| Compound | System | Theory | Remark | Orders of magnitude by which uptake on W(110) is faster than on SiO2 at 250 °C | Orders of magnitude by which uptake on W(110) is faster than on SiO2 at 400 °C | Orders of magnitude by which uptake on W(110) is faster than on SiO2 at 550 °C |
|---|---|---|---|---|---|---|
| clean W(110) vs. amorphous SiO2 with 4.1 OH/nm² | initial uptake of TaCl5 after the inhibitor aniline (100 Pa; a full layer wherever it stays), precursor pressure of 10 Pa | transition-state theory on r2SCAN+rVV10 (no better than guessing on published processes) | this method missed its lab check on sticking probabilities; first steps on ideal surfaces, not a film's selectivity; one patch of a glass that a learned potential made; the slab has a lower form; this approach missed its lab check on selectivity; uptake on W(110) may be too high | 0.0 | 0.2 | 0.4 |